First-principles data

Compound, Symmetry, System, Theory, Volume [Å³ per atom]
ordered Zr2Al0.5In0.5, P-6m2, -, PET-OMAD-S (machine-learned potential), 20.8
MgHgZnTe3, P3m1, "biaxial ε_∥ = -4.5%, (0001) plane", DFT-LDA, 28.9